Compound & System & Theory & Remark & Isotropic ⁹¹Zr hyperfine coupling a [MHz] \\
\hline
monoclinic zirconia & C$_{\mathrm{O}}$–Y$_{\mathrm{Zr}}$ center, charge 0, spin 1/2, on the O site with 3 Zr at a mean 2.09 Å, about C1 symmetry, nucleus: Zr with 6 O at 2.09 to 2.31 Å and 1 C at 2.25 Å, 2.25 Å from the atom with the most spin & DD-PBE0 on HSE06 geometries & the isotropic part is numerically unsure by about 3 MHz; the isotropic part lacks core polarization & 11.2 \\